Ga<sub>2</sub>Al<sub>2</sub>P<sub>3</sub>Sb in R3m; GFN1-xTB (tight binding) (remark: without LO-TO splitting); highest zone-center phonon frequency 453 cm⁻¹
GaAl<sub>6</sub>BN<sub>8</sub> in F-43m, under 4.5 GPa; PBEsol (remark: without LO-TO splitting); highest zone-center phonon frequency 789 cm⁻¹
HfTaTi<sub>2</sub>N<sub>4</sub> in Pmmm; PET-MAD-S 1.6 (machine-learned potential) (remark: without LO-TO splitting); highest zone-center phonon frequency 595 cm⁻¹
WCoPt in Imm2; r2SCAN (remark: without LO-TO splitting); highest zone-center phonon frequency 233 cm⁻¹